[r2SCAN meta-GGA] Hg2Ni in I4/mmm, No. 139: average volume per atom = 17.8 Å^3/atom
[r²SCAN+rVV10] CuHg2Be2GaTe6 in C2: average volume per atom = 27.4 Å^3/atom
[r2SCAN meta-GGA] TaAc6O12 in R-3, No. 148: average volume per atom = 17.6 Å^3/atom
[r2SCAN meta-GGA] ordered CaHf0.25Zr0.75S3 in R3, No. 146: average volume per atom = 23.9 Å^3/atom